Relaxed structures from a DFT study of SiH3CH3 adsorbed on Si-terminated tetragonal MoSi2(112) precovered with 3.6 (Cp) per nm²

They can include metastable forms and reference structures, such as a clean host or a free molecule. Learned potentials proposed many of the starting structures, and made any amorphous part.

A slab (C31H36Mo32Si81), relaxed in rev-vdW-DF2 with the first 64 atoms held:
180
Lattice="12.8556 0 0 -0.0108 12.8556 0 0 0 30" pbc="T T F"
Si 0.033 0.033 6
Si 6.461 0.033 6
Si 3.244 3.247 6
Si 9.672 3.247 6
Si 0.028 6.461 6
Si 6.456 6.461 6
Si 3.239 9.675 6
Si 9.667 9.675 6
Si 4.03 0.817 6.673
Si 10.458 0.817 6.673
Si 0.814 4.031 6.673
Si 7.242 4.031 6.673
Si 4.025 7.245 6.673
Si 10.453 7.245 6.673
Si 0.808 10.459 6.673
Si 7.236 10.459 6.673
Mo 1.63 1.631 7.321
Mo 8.058 1.631 7.321
Mo 4.841 4.845 7.321
Mo 11.269 4.845 7.321
Mo 1.624 8.059 7.321
Mo 8.052 8.059 7.321
Mo 4.836 11.273 7.321
Mo 11.263 11.273 7.321
Si 5.657 2.445 7.968
Si 12.085 2.445 7.968
Si 2.44 5.659 7.968
Si 8.868 5.659 7.968
Si 5.652 8.873 7.968
Si 12.079 8.873 7.968
Si 2.435 12.087 7.968
Si 8.863 12.087 7.968
Si 0.015 0.015 8.641
Si 6.443 0.015 8.641
Si 3.226 3.229 8.641
Si 9.654 3.229 8.641
Si 0.01 6.443 8.641
Si 6.438 6.443 8.641
Si 3.221 9.657 8.641
Si 9.649 9.657 8.641
Mo 4.042 0.829 9.289
Mo 10.47 0.829 9.289
Mo 0.826 4.043 9.289
Mo 7.253 4.043 9.289
Mo 4.037 7.257 9.289
Mo 10.465 7.257 9.289
Mo 0.82 10.471 9.289
Mo 7.248 10.471 9.289
Si 1.642 1.643 9.937
Si 8.069 1.643 9.937
Si 4.853 4.857 9.937
Si 11.281 4.857 9.937
Si 1.636 8.071 9.937
Si 8.064 8.071 9.937
Si 4.847 11.285 9.937
Si 11.275 11.285 9.937
Si 5.639 2.427 10.609
Si 12.066 2.427 10.609
Si 2.422 5.641 10.609
Si 8.85 5.641 10.609
Si 5.633 8.855 10.609
Si 12.061 8.855 10.609
Si 2.417 12.069 10.609
Si 8.845 12.069 10.609
Mo 0.015 0.023 11.24
Mo 3.226 3.226 11.244
Mo 0.01 6.451 11.242
Mo 3.221 9.654 11.245
Mo 6.44 0.015 11.262
Mo 9.662 3.227 11.27
Mo 6.436 6.442 11.262
Mo 9.656 9.655 11.267
Si 0.802 4.026 11.839
Si 0.799 10.452 11.836
Si 4.029 0.811 11.861
Si 10.454 0.815 11.864
Si 7.235 4.031 11.871
Si 4.023 7.239 11.861
Si 10.451 7.241 11.864
Si 7.23 10.459 11.87
Si 1.648 1.62 12.733
Si 1.642 8.046 12.738
Si 8.056 1.632 12.761
Si 4.846 4.846 12.763
Si 11.267 4.861 12.763
Si 8.047 8.059 12.752
Si 4.841 11.274 12.766
Si 11.26 11.284 12.753
Mo 5.631 2.419 13.134
Mo 2.403 5.616 13.132
Mo 8.84 5.64 13.145
Mo 5.627 8.846 13.132
Mo 2.397 12.044 13.132
Mo 8.835 12.066 13.142
Mo 12.054 2.408 13.172
Mo 12.047 8.837 13.172
Si 0.034 0.032 13.833
Si 3.279 3.224 13.831
Si 0.026 6.466 13.85
Si 3.272 9.65 13.831
Si 6.461 0.04 13.863
Si 9.668 3.245 13.869
Si 6.457 6.466 13.863
Si 9.653 9.675 13.863
Si 0.825 3.969 14.287
Si 0.814 10.4 14.285
Si 10.465 0.715 14.478
Si 3.991 0.763 14.456
Si 7.233 3.975 14.469
Si 3.993 7.19 14.455
Si 10.423 7.187 14.477
Si 7.212 10.418 14.468
H 2.445 1.046 16.23
H 2.45 7.424 16.238
C 10.693 0.624 16.438
C 3.509 0.768 16.354
C 7.066 4.001 16.413
H 11.302 4.926 16.383
C 10.688 7.116 16.447
C 3.52 7.171 16.355
C 7.01 10.434 16.405
H 10.985 11.23 16.368
H 5.969 4.072 16.502
H 3.336 4.904 16.538
H 5.91 10.513 16.469
C 11.589 5.954 16.601
H 3.255 11.367 16.585
C 11.404 12.2 16.626
H 7.333 1.763 16.684
H 7.249 8.191 16.669
H 9.655 0.668 16.795
H 9.66 7.021 16.817
C 11.631 1.65 16.93
C 3.767 5.823 16.936
C 11.49 8.266 16.897
H 11.116 9.284 16.948
H 11.413 2.716 16.959
C 7.665 2.76 16.964
H 7.565 6.146 16.954
C 12.817 6.406 17.021
C 7.575 9.183 16.972
C 3.707 12.283 16.965
H 7.51 12.571 16.981
H 4.333 2.764 17.068
C 7.79 5.092 17.099
H 4.289 9.173 17.116
C 7.716 11.514 17.13
C 12.653 12.467 17.119
C 4.286 1.686 17.216
H 0.847 5.792 17.183
C 12.751 7.837 17.212
C 4.268 8.092 17.239
C 12.796 1.041 17.308
H 0.577 11.734 17.335
H 0.722 8.465 17.548
H 0.83 1.542 17.688
C 8.646 3.103 17.848
C 8.722 4.55 17.934
C 8.515 9.51 17.904
C 4.598 5.956 18.007
C 8.601 10.957 18.004
C 4.544 12.416 18.032
H 1.603 3.703 18.15
C 4.911 0.961 18.186
C 4.91 7.362 18.195
H 9.277 2.416 18.411
H 9.112 8.811 18.489
H 4.983 5.148 18.63
H 9.418 5.1 18.567
H 9.277 11.496 18.668
H 4.908 11.61 18.67
H 5.58 1.355 18.951
H 5.567 7.757 18.97
H 11.808 4.57 19.378
Si 1.35 3.983 19.599
H 11.998 2.836 19.747
H 1.851 5.358 19.895
C 12.373 3.843 19.98
H 2.148 3.001 20.394
H 12.176 4.048 21.042

A slab (C31H36Mo32Si81), relaxed in rev-vdW-DF2 with the first 64 atoms held:
180
Lattice="12.8556 0 0 -0.0108 12.8556 0 0 0 30" pbc="T T F"
Si 0.033 0.033 6
Si 6.461 0.033 6
Si 3.244 3.247 6
Si 9.672 3.247 6
Si 0.028 6.461 6
Si 6.456 6.461 6
Si 3.239 9.675 6
Si 9.667 9.675 6
Si 4.03 0.817 6.673
Si 10.458 0.817 6.673
Si 0.814 4.031 6.673
Si 7.242 4.031 6.673
Si 4.025 7.245 6.673
Si 10.453 7.245 6.673
Si 0.808 10.459 6.673
Si 7.236 10.459 6.673
Mo 1.63 1.631 7.321
Mo 8.058 1.631 7.321
Mo 4.841 4.845 7.321
Mo 11.269 4.845 7.321
Mo 1.624 8.059 7.321
Mo 8.052 8.059 7.321
Mo 4.836 11.273 7.321
Mo 11.263 11.273 7.321
Si 5.657 2.445 7.968
Si 12.085 2.445 7.968
Si 2.44 5.659 7.968
Si 8.868 5.659 7.968
Si 5.652 8.873 7.968
Si 12.079 8.873 7.968
Si 2.435 12.087 7.968
Si 8.863 12.087 7.968
Si 0.015 0.015 8.641
Si 6.443 0.015 8.641
Si 3.226 3.229 8.641
Si 9.654 3.229 8.641
Si 0.01 6.443 8.641
Si 6.438 6.443 8.641
Si 3.221 9.657 8.641
Si 9.649 9.657 8.641
Mo 4.042 0.829 9.289
Mo 10.47 0.829 9.289
Mo 0.826 4.043 9.289
Mo 7.253 4.043 9.289
Mo 4.037 7.257 9.289
Mo 10.465 7.257 9.289
Mo 0.82 10.471 9.289
Mo 7.248 10.471 9.289
Si 1.642 1.643 9.937
Si 8.069 1.643 9.937
Si 4.853 4.857 9.937
Si 11.281 4.857 9.937
Si 1.636 8.071 9.937
Si 8.064 8.071 9.937
Si 4.847 11.285 9.937
Si 11.275 11.285 9.937
Si 5.639 2.427 10.609
Si 12.066 2.427 10.609
Si 2.422 5.641 10.609
Si 8.85 5.641 10.609
Si 5.633 8.855 10.609
Si 12.061 8.855 10.609
Si 2.417 12.069 10.609
Si 8.845 12.069 10.609
Mo 0.015 0.023 11.242
Mo 3.226 3.227 11.243
Mo 0.009 6.451 11.241
Mo 3.221 9.655 11.245
Mo 6.441 0.014 11.262
Mo 9.661 3.227 11.266
Mo 6.434 6.443 11.262
Mo 9.656 9.656 11.269
Si 0.805 4.023 11.836
Si 0.797 10.454 11.839
Si 4.03 0.81 11.86
Si 10.456 0.814 11.865
Si 7.236 4.03 11.869
Si 4.024 7.24 11.861
Si 10.447 7.245 11.864
Si 7.231 10.459 11.872
Si 1.645 1.62 12.737
Si 11.262 4.856 12.75
Si 1.644 8.051 12.735
Si 8.052 1.632 12.758
Si 4.846 4.845 12.76
Si 8.051 8.06 12.762
Si 4.841 11.277 12.765
Si 11.261 11.289 12.762
Mo 5.63 2.42 13.13
Mo 2.402 5.617 13.135
Mo 8.838 5.638 13.14
Mo 5.626 8.847 13.136
Mo 2.397 12.045 13.133
Mo 8.836 12.068 13.145
Mo 12.052 2.411 13.171
Mo 12.049 8.837 13.171
Si 0.029 0.04 13.85
Si 3.27 3.23 13.827
Si 0.024 6.464 13.829
Si 3.273 9.657 13.833
Si 6.457 0.043 13.864
Si 9.653 3.248 13.862
Si 6.452 6.47 13.862
Si 9.663 9.674 13.871
Si 0.793 3.995 14.286
Si 0.818 10.399 14.287
Si 3.964 0.8 14.454
Si 10.425 0.768 14.48
Si 7.191 4.015 14.468
Si 10.457 7.138 14.476
Si 3.975 7.196 14.459
Si 7.219 10.418 14.471
H 2.411 0.921 16.236
H 2.469 7.599 16.244
C 10.712 0.699 16.446
C 3.502 0.783 16.355
C 6.984 3.995 16.405
H 10.819 4.766 16.357
C 10.662 7.027 16.434
C 3.503 7.222 16.363
C 7.079 10.447 16.419
H 11.308 11.361 16.396
H 5.882 4.004 16.467
H 5.984 10.533 16.524
H 7.348 1.765 16.633
H 3.049 5 16.585
C 11.299 5.704 16.625
H 3.542 11.374 16.607
C 11.599 12.39 16.601
H 7.336 8.206 16.685
H 9.688 0.608 16.829
H 9.624 7.132 16.779
C 11.52 1.849 16.886
H 11.152 2.869 16.933
C 11.658 7.991 16.94
H 7.608 12.588 16.947
C 7.618 2.769 16.953
H 4.06 2.878 17.042
C 3.587 5.866 16.968
H 7.365 6.149 17.016
H 11.511 9.069 16.968
C 7.676 9.202 16.962
C 3.882 12.344 16.97
C 12.83 12.841 17.015
C 7.627 5.102 17.149
C 12.557 5.889 17.132
H 4.518 9.127 17.079
C 7.827 11.532 17.089
C 12.78 1.418 17.199
C 4.157 1.805 17.2
C 4.368 8.06 17.224
H 0.858 12.225 17.176
C 12.778 7.307 17.323
H 0.429 5.107 17.355
H 0.754 2.043 17.529
H 0.842 7.746 17.706
C 8.68 9.537 17.823
C 8.536 3.133 17.894
H 1.551 10.053 17.889
C 8.771 10.983 17.905
C 8.537 4.581 18.019
C 4.44 5.914 18.03
C 4.708 12.597 18.025
C 4.882 1.177 18.168
C 4.93 7.274 18.184
H 9.319 8.846 18.371
H 9.171 2.461 18.47
H 9.489 11.525 18.521
H 4.731 5.074 18.661
H 9.18 5.145 18.695
H 5.184 11.852 18.663
H 5.503 1.662 18.921
H 5.644 7.598 18.942
Si 1.255 10.23 19.349
H 12.625 10.219 19.511
H 1.77 11.57 19.756
H 1.66 7.876 20.066
H 3.144 8.844 20.181
C 2.058 8.861 20.349
H 1.875 9.007 21.423

A slab (C31H36Mo32Si81), relaxed in rev-vdW-DF2 with the first 64 atoms held:
180
Lattice="12.8556 0 0 -0.0108 12.8556 0 0 0 30" pbc="T T F"
Si 0.033 0.033 6
Si 6.461 0.033 6
Si 3.244 3.247 6
Si 9.672 3.247 6
Si 0.028 6.461 6
Si 6.456 6.461 6
Si 3.239 9.675 6
Si 9.667 9.675 6
Si 4.03 0.817 6.673
Si 10.458 0.817 6.673
Si 0.814 4.031 6.673
Si 7.242 4.031 6.673
Si 4.025 7.245 6.673
Si 10.453 7.245 6.673
Si 0.808 10.459 6.673
Si 7.236 10.459 6.673
Mo 1.63 1.631 7.321
Mo 8.058 1.631 7.321
Mo 4.841 4.845 7.321
Mo 11.269 4.845 7.321
Mo 1.624 8.059 7.321
Mo 8.052 8.059 7.321
Mo 4.836 11.273 7.321
Mo 11.263 11.273 7.321
Si 5.657 2.445 7.968
Si 12.085 2.445 7.968
Si 2.44 5.659 7.968
Si 8.868 5.659 7.968
Si 5.652 8.873 7.968
Si 12.079 8.873 7.968
Si 2.435 12.087 7.968
Si 8.863 12.087 7.968
Si 0.015 0.015 8.641
Si 6.443 0.015 8.641
Si 3.226 3.229 8.641
Si 9.654 3.229 8.641
Si 0.01 6.443 8.641
Si 6.438 6.443 8.641
Si 3.221 9.657 8.641
Si 9.649 9.657 8.641
Mo 4.042 0.829 9.289
Mo 10.47 0.829 9.289
Mo 0.826 4.043 9.289
Mo 7.253 4.043 9.289
Mo 4.037 7.257 9.289
Mo 10.465 7.257 9.289
Mo 0.82 10.471 9.289
Mo 7.248 10.471 9.289
Si 1.642 1.643 9.937
Si 8.069 1.643 9.937
Si 4.853 4.857 9.937
Si 11.281 4.857 9.937
Si 1.636 8.071 9.937
Si 8.064 8.071 9.937
Si 4.847 11.285 9.937
Si 11.275 11.285 9.937
Si 5.639 2.427 10.609
Si 12.066 2.427 10.609
Si 2.422 5.641 10.609
Si 8.85 5.641 10.609
Si 5.633 8.855 10.609
Si 12.061 8.855 10.609
Si 2.417 12.069 10.609
Si 8.845 12.069 10.609
Mo 0.015 0.023 11.242
Mo 3.226 3.227 11.243
Mo 0.009 6.451 11.243
Mo 3.221 9.654 11.247
Mo 6.441 0.015 11.261
Mo 9.662 3.227 11.268
Mo 6.435 6.442 11.262
Mo 9.656 9.655 11.268
Si 0.803 4.025 11.836
Si 0.798 10.453 11.838
Si 4.03 0.81 11.86
Si 10.456 0.813 11.865
Si 7.235 4.031 11.869
Si 4.022 7.241 11.862
Si 10.45 7.242 11.863
Si 7.23 10.46 11.872
Si 1.647 1.619 12.733
Si 1.642 8.047 12.738
Si 8.047 8.059 12.748
Si 8.055 1.63 12.754
Si 4.846 4.845 12.759
Si 11.265 4.859 12.758
Si 4.84 11.274 12.768
Si 11.262 11.286 12.76
Mo 5.631 2.419 13.132
Mo 2.401 5.616 13.133
Mo 8.838 5.639 13.142
Mo 5.628 8.845 13.136
Mo 2.399 12.045 13.133
Mo 8.837 12.068 13.144
Mo 12.054 2.409 13.171
Mo 12.046 8.837 13.172
Si 0.036 0.034 13.844
Si 3.275 3.226 13.827
Si 0.023 6.467 13.848
Si 3.278 9.646 13.838
Si 6.459 0.041 13.862
Si 9.665 3.244 13.864
Si 6.462 6.463 13.862
Si 9.654 9.675 13.863
Si 0.812 3.979 14.281
Si 0.83 10.392 14.284
Si 10.455 0.736 14.482
Si 3.973 0.789 14.454
Si 7.232 3.969 14.466
Si 4.019 7.15 14.457
Si 10.418 7.181 14.47
Si 7.219 10.415 14.47
H 2.417 0.963 16.232
H 2.533 7.544 16.271
C 10.725 0.692 16.443
C 3.502 0.785 16.352
C 7.048 4.006 16.405
C 10.671 7.129 16.438
C 3.563 7.151 16.368
C 7.056 10.467 16.412
H 11.277 11.344 16.444
H 5.951 4.102 16.483
H 11.245 4.931 16.451
H 5.961 10.589 16.497
H 3.091 4.927 16.557
C 11.552 5.96 16.632
H 3.456 11.374 16.61
H 7.25 1.765 16.701
H 7.234 8.223 16.727
C 11.584 12.367 16.65
H 9.696 0.628 16.821
H 9.64 7.063 16.807
C 11.493 8.281 16.84
H 11.139 9.309 16.842
C 11.546 1.832 16.889
H 11.199 2.862 16.897
C 3.641 5.782 16.948
H 7.604 6.143 16.926
H 7.639 12.599 16.917
C 7.606 2.755 16.976
H 4.148 2.857 17.034
C 12.787 6.404 17.036
C 7.596 9.213 16.996
C 3.828 12.332 16.973
C 7.792 5.084 17.092
H 4.615 9.028 17.102
C 7.815 11.54 17.09
C 12.803 12.794 17.112
C 4.194 1.781 17.198
H 0.805 5.781 17.232
C 12.749 7.843 17.16
C 4.452 7.96 17.23
C 12.78 1.378 17.262
H 0.806 12.159 17.335
H 0.734 8.475 17.446
H 0.754 1.991 17.615
C 8.577 3.079 17.876
C 8.694 4.525 17.948
C 8.571 9.533 17.893
C 4.511 5.801 17.998
C 8.708 10.977 17.952
C 4.656 12.554 18.033
C 4.887 1.127 18.172
C 5.02 7.15 18.169
H 2.154 9.982 18.33
H 9.178 2.38 18.457
H 9.164 8.83 18.479
H 4.798 4.947 18.612
H 9.399 5.061 18.583
H 9.418 11.51 18.585
H 5.098 11.793 18.675
H 5.522 1.589 18.928
H 5.744 7.455 18.924
H 2.412 7.201 19.554
Si 2.433 9.679 19.769
H 3.895 9.873 20.003
H 0.816 7.809 20.067
C 1.901 7.933 20.197
H 1.688 10.681 20.591
H 2.148 7.698 21.243

A slab (C31H36Mo32Si81), relaxed in rev-vdW-DF2 with the first 64 atoms held:
180
Lattice="12.8556 0 0 -0.0108 12.8556 0 0 0 30" pbc="T T F"
Si 0.033 0.033 6
Si 6.461 0.033 6
Si 3.244 3.247 6
Si 9.672 3.247 6
Si 0.028 6.461 6
Si 6.456 6.461 6
Si 3.239 9.675 6
Si 9.667 9.675 6
Si 4.03 0.817 6.673
Si 10.458 0.817 6.673
Si 0.814 4.031 6.673
Si 7.242 4.031 6.673
Si 4.025 7.245 6.673
Si 10.453 7.245 6.673
Si 0.808 10.459 6.673
Si 7.236 10.459 6.673
Mo 1.63 1.631 7.321
Mo 8.058 1.631 7.321
Mo 4.841 4.845 7.321
Mo 11.269 4.845 7.321
Mo 1.624 8.059 7.321
Mo 8.052 8.059 7.321
Mo 4.836 11.273 7.321
Mo 11.263 11.273 7.321
Si 5.657 2.445 7.968
Si 12.085 2.445 7.968
Si 2.44 5.659 7.968
Si 8.868 5.659 7.968
Si 5.652 8.873 7.968
Si 12.079 8.873 7.968
Si 2.435 12.087 7.968
Si 8.863 12.087 7.968
Si 0.015 0.015 8.641
Si 6.443 0.015 8.641
Si 3.226 3.229 8.641
Si 9.654 3.229 8.641
Si 0.01 6.443 8.641
Si 6.438 6.443 8.641
Si 3.221 9.657 8.641
Si 9.649 9.657 8.641
Mo 4.042 0.829 9.289
Mo 10.47 0.829 9.289
Mo 0.826 4.043 9.289
Mo 7.253 4.043 9.289
Mo 4.037 7.257 9.289
Mo 10.465 7.257 9.289
Mo 0.82 10.471 9.289
Mo 7.248 10.471 9.289
Si 1.642 1.643 9.937
Si 8.069 1.643 9.937
Si 4.853 4.857 9.937
Si 11.281 4.857 9.937
Si 1.636 8.071 9.937
Si 8.064 8.071 9.937
Si 4.847 11.285 9.937
Si 11.275 11.285 9.937
Si 5.639 2.427 10.609
Si 12.066 2.427 10.609
Si 2.422 5.641 10.609
Si 8.85 5.641 10.609
Si 5.633 8.855 10.609
Si 12.061 8.855 10.609
Si 2.417 12.069 10.609
Si 8.845 12.069 10.609
Mo 0.014 0.023 11.242
Mo 3.226 3.227 11.245
Mo 0.01 6.451 11.242
Mo 3.221 9.655 11.244
Mo 6.44 0.015 11.262
Mo 9.661 3.227 11.269
Mo 6.436 6.442 11.261
Mo 9.656 9.655 11.268
Si 0.803 4.025 11.838
Si 0.798 10.452 11.836
Si 4.028 0.812 11.861
Si 10.455 0.814 11.864
Si 7.235 4.032 11.871
Si 4.024 7.239 11.86
Si 10.451 7.241 11.865
Si 7.23 10.46 11.87
Si 1.647 1.62 12.736
Si 1.641 8.047 12.736
Si 8.054 1.631 12.753
Si 4.846 4.847 12.766
Si 11.267 4.86 12.761
Si 8.047 8.059 12.752
Si 4.84 11.274 12.764
Si 11.259 11.286 12.757
Mo 5.632 2.419 13.135
Mo 2.403 5.617 13.133
Mo 8.84 5.641 13.144
Mo 5.626 8.847 13.132
Mo 2.396 12.044 13.132
Mo 8.833 12.067 13.143
Mo 12.054 2.409 13.172
Mo 12.047 8.837 13.171
Si 0.029 0.037 13.841
Si 3.278 3.223 13.832
Si 0.024 6.466 13.848
Si 3.27 9.653 13.83
Si 6.461 0.04 13.862
Si 9.662 3.248 13.866
Si 6.455 6.468 13.862
Si 9.653 9.675 13.864
Si 0.821 3.975 14.286
Si 0.806 10.409 14.282
Si 10.436 0.747 14.477
Si 3.993 0.757 14.456
Si 7.224 3.983 14.469
Si 3.98 7.206 14.454
Si 10.425 7.187 14.479
Si 7.211 10.415 14.468
H 2.461 1.071 16.243
H 2.431 7.413 16.233
C 10.683 0.677 16.438
C 3.516 0.757 16.358
C 7.057 4.029 16.411
H 11.293 4.935 16.421
C 10.697 7.13 16.443
C 3.507 7.186 16.354
C 7.017 10.446 16.406
H 11.123 11.306 16.402
H 5.962 4.142 16.497
H 3.381 4.918 16.544
H 5.92 10.548 16.476
C 11.586 5.963 16.627
H 3.184 11.366 16.577
C 11.481 12.308 16.63
H 7.242 1.786 16.716
H 7.205 8.202 16.696
H 9.648 0.659 16.803
H 9.669 7.048 16.819
C 11.557 1.771 16.898
H 11.264 2.818 16.917
C 3.78 5.849 16.946
H 7.633 6.162 16.922
C 11.503 8.28 16.886
H 11.137 9.303 16.912
H 7.575 12.578 16.946
C 7.606 2.774 16.985
C 7.562 9.19 16.979
C 3.671 12.262 16.959
H 4.428 2.716 17.073
C 7.816 5.102 17.088
C 12.809 6.409 17.066
H 4.23 9.211 17.1
C 7.757 11.518 17.107
C 12.72 12.668 17.094
C 4.332 1.642 17.22
C 12.754 7.845 17.229
C 4.23 8.13 17.234
C 12.769 1.249 17.261
H 0.827 5.788 17.265
H 0.695 11.994 17.306
H 0.773 1.813 17.617
H 0.724 8.471 17.57
C 8.59 3.094 17.873
C 8.72 4.539 17.938
C 8.524 9.506 17.891
C 4.6 6.009 18.024
C 8.646 10.951 17.971
C 4.521 12.358 18.02
C 4.94 0.887 18.178
C 4.88 7.423 18.202
H 2.033 3.743 18.317
H 9.19 2.392 18.451
H 9.115 8.801 18.476
H 9.434 5.072 18.566
H 9.345 11.481 18.618
H 4.999 5.213 18.654
H 4.858 11.537 18.653
H 5.629 1.252 18.939
H 5.522 7.839 18.978
H 0.52 3.746 19.261
C 1.611 3.868 19.325
H 1.822 4.899 19.645
H 2.136 1.229 20.047
Si 2.361 2.627 20.521
H 3.83 2.854 20.66
H 1.736 2.774 21.87

A slab (C31H36Mo32Si81), relaxed in rev-vdW-DF2 with the first 64 atoms held:
180
Lattice="12.8556 0 0 -0.0108 12.8556 0 0 0 30" pbc="T T F"
Si 0.033 0.033 6
Si 6.461 0.033 6
Si 3.244 3.247 6
Si 9.672 3.247 6
Si 0.028 6.461 6
Si 6.456 6.461 6
Si 3.239 9.675 6
Si 9.667 9.675 6
Si 4.03 0.817 6.672
Si 10.458 0.817 6.672
Si 0.814 4.031 6.672
Si 7.242 4.031 6.672
Si 4.025 7.245 6.672
Si 10.453 7.245 6.672
Si 0.808 10.459 6.672
Si 7.236 10.459 6.672
Mo 1.63 1.631 7.32
Mo 8.058 1.631 7.32
Mo 4.841 4.845 7.32
Mo 11.269 4.845 7.32
Mo 1.624 8.059 7.32
Mo 8.052 8.059 7.32
Mo 4.836 11.273 7.32
Mo 11.263 11.273 7.32
Si 5.657 2.445 7.968
Si 12.085 2.445 7.968
Si 2.44 5.659 7.968
Si 8.868 5.659 7.968
Si 5.652 8.873 7.968
Si 12.079 8.873 7.968
Si 2.435 12.087 7.968
Si 8.863 12.087 7.968
Si 0.015 0.015 8.641
Si 6.443 0.015 8.641
Si 3.226 3.229 8.641
Si 9.654 3.229 8.641
Si 0.01 6.443 8.641
Si 6.438 6.443 8.641
Si 3.221 9.657 8.641
Si 9.649 9.657 8.641
Mo 4.042 0.829 9.289
Mo 10.47 0.829 9.289
Mo 0.826 4.043 9.289
Mo 7.253 4.043 9.289
Mo 4.037 7.257 9.289
Mo 10.465 7.257 9.289
Mo 0.82 10.471 9.289
Mo 7.248 10.471 9.289
Si 1.642 1.643 9.937
Si 8.069 1.643 9.937
Si 4.853 4.857 9.937
Si 11.281 4.857 9.937
Si 1.636 8.071 9.937
Si 8.064 8.071 9.937
Si 4.848 11.285 9.937
Si 11.275 11.285 9.937
Si 5.639 2.427 10.609
Si 12.066 2.427 10.609
Si 2.422 5.641 10.609
Si 8.85 5.641 10.609
Si 5.633 8.855 10.609
Si 12.061 8.855 10.609
Si 2.417 12.068 10.609
Si 8.844 12.068 10.609
Mo 0.015 0.023 11.241
Mo 3.226 3.227 11.245
Mo 0.01 6.451 11.242
Mo 3.221 9.655 11.245
Mo 6.44 0.015 11.262
Mo 9.662 3.228 11.269
Mo 6.436 6.442 11.262
Mo 9.656 9.655 11.268
Si 0.802 4.026 11.838
Si 0.798 10.452 11.836
Si 4.029 0.812 11.861
Si 10.454 0.815 11.864
Si 7.236 4.031 11.871
Si 4.023 7.239 11.86
Si 10.451 7.241 11.865
Si 7.23 10.459 11.87
Si 1.648 1.62 12.734
Si 1.642 8.047 12.737
Si 8.055 1.632 12.758
Si 4.846 4.846 12.764
Si 11.266 4.86 12.762
Si 8.047 8.059 12.752
Si 4.841 11.274 12.764
Si 11.259 11.284 12.755
Mo 5.632 2.419 13.134
Mo 2.402 5.617 13.132
Mo 8.84 5.64 13.144
Mo 5.626 8.847 13.133
Mo 2.397 12.044 13.132
Mo 8.834 12.067 13.142
Mo 12.054 2.408 13.172
Mo 12.047 8.837 13.172
Si 0.032 0.033 13.836
Si 3.278 3.224 13.831
Si 0.024 6.466 13.848
Si 3.272 9.651 13.831
Si 6.46 0.04 13.862
Si 9.666 3.246 13.868
Si 6.456 6.467 13.862
Si 9.652 9.675 13.864
Si 0.823 3.971 14.285
Si 0.813 10.402 14.284
Si 10.454 0.726 14.477
Si 3.987 0.766 14.457
Si 7.225 3.982 14.469
Si 3.991 7.192 14.455
Si 10.421 7.189 14.478
Si 7.209 10.42 14.468
H 2.445 1.039 16.235
H 2.449 7.432 16.237
C 10.692 0.646 16.438
C 3.51 0.765 16.356
C 7.058 4.009 16.413
H 11.288 4.921 16.387
C 10.689 7.114 16.446
C 3.518 7.174 16.354
C 7.016 10.442 16.406
H 11.048 11.261 16.388
H 5.96 4.077 16.501
H 3.321 4.909 16.54
H 5.917 10.535 16.474
C 11.581 5.947 16.605
H 3.266 11.363 16.585
C 11.441 12.245 16.628
H 7.329 1.772 16.693
H 7.227 8.198 16.68
H 9.655 0.664 16.8
H 9.659 7.027 16.814
C 11.605 1.703 16.91
H 11.355 2.761 16.932
C 3.756 5.826 16.938
H 7.554 6.157 16.945
C 11.497 8.26 16.896
H 11.131 9.282 16.941
C 7.658 2.771 16.97
C 12.81 6.391 17.031
C 7.569 9.187 16.974
C 3.714 12.28 16.965
H 7.547 12.576 16.966
H 4.327 2.763 17.071
C 7.779 5.104 17.096
H 4.298 9.173 17.112
C 7.741 11.516 17.119
C 12.69 12.555 17.103
C 4.285 1.686 17.217
H 0.837 5.773 17.196
C 12.754 7.823 17.218
C 4.27 8.092 17.238
C 12.793 1.133 17.277
H 0.637 11.847 17.313
H 0.817 1.665 17.64
H 0.727 8.445 17.556
C 8.636 3.119 17.855
C 8.709 4.567 17.936
C 8.523 9.507 17.895
C 4.583 5.957 18.013
C 8.628 10.953 17.986
C 4.553 12.416 18.031
C 4.914 0.962 18.186
C 4.904 7.361 18.198
H 1.666 3.74 18.266
H 9.267 2.435 18.422
H 9.117 8.804 18.478
H 4.958 5.147 18.639
H 9.403 5.12 18.568
H 9.317 11.486 18.642
H 4.921 11.611 18.668
H 5.582 1.358 18.95
H 5.559 7.754 18.975
H 11.774 4.497 19.349
Si 1.339 4.079 19.686
H 12.059 2.799 19.808
H 1.739 5.497 19.923
C 12.36 3.837 20.006
H 2.162 3.193 20.564
H 12.108 4.079 21.049
